{"formula": "WRuTiN₃", "sg": "P6̄, No. 174", "xc": "GGA-PBEsol", "electronic density of states near the Fermi level (within about 0.2 eV) [states/eV per atom]": 0.443, "Hill shear modulus [GPa]": 103.4, "polycrystalline Young's modulus (Hill) [GPa]": 281.7, "elastic constant C11 [GPa]": 608.1, "elastic constant C12 [GPa]": 187.1, "elastic constant C13 [GPa]": 163.7}
{"formula": "InCuTi₂", "sg": "P4/mmm, No. 123", "xc": "HSE12s", "electronic density of states near the Fermi level (within about 0.2 eV) [states/eV per atom]": 0.494, "spin polarization around the Fermi energy [%]": 9.41, "largest local magnetic moment (spin contribution) [μ_B]": 1.121}